BeHg₃Te₄ (space group #121); PET-OMAD-S (machine-learned potential); frequency of the lowest Γ-point optical mode (negative values denote imaginary frequencies) 21.14 cm-1
HfAgSn (space group #186); PBEsol; frequency of the lowest Γ-point optical mode (negative values denote imaginary frequencies) 19.26 cm-1
montroydite (mercuric oxide), +1% biaxial strain in the (001) plane; r2SCAN+D3(BJ); frequency of the lowest Γ-point optical mode (negative values denote imaginary frequencies) 36.86 cm-1
rock-salt indium nitride, -2.4% biaxial strain in the (110) plane, other dimensions held; HSE06; frequency of the lowest Γ-point optical mode (negative values denote imaginary frequencies) 312.5 cm-1
KMgBi (space group P4/nmm), at 8 GPa; LDA; frequency of the lowest Γ-point optical mode (negative values denote imaginary frequencies) 59.13 cm-1
Na2MoBr6 (space group R-3), -4.5% uniaxial strain along [11-20], other dimensions held; rVV10; frequency of the lowest Γ-point optical mode (negative values denote imaginary frequencies) 33.00 cm-1
RhCu₂In (space group #123), +2.4% uniaxial strain along [001], other dimensions held; r2SCAN; frequency of the lowest Γ-point optical mode (negative values denote imaginary frequencies) 114.4 cm-1
Heusler HfPd2Sn (space group Fm-3m), +1.6% biaxial strain in the (001) plane; r2SCAN; frequency of the lowest Γ-point optical mode (negative values denote imaginary frequencies) 89.71 cm-1
Cd₇Se₆Te (space group #160); MACE-MPA-0 (machine-learned potential); frequency of the lowest Γ-point optical mode (negative values denote imaginary frequencies) 17.41 cm-1
Nb2PdSi2 (space group Immm), -1.5% uniaxial strain along [100]; r2SCAN; frequency of the lowest Γ-point optical mode (negative values denote imaginary frequencies) 99.60 cm-1
Rh₂FeAl (space group #123); HSE06; frequency of the lowest Γ-point optical mode (negative values denote imaginary frequencies) 154.3 cm-1
TiCoSi (space group P-62m), +2.4% uniaxial strain along [11-20], other dimensions held; r2SCAN; frequency of the lowest Γ-point optical mode (negative values denote imaginary frequencies) 96.12 cm-1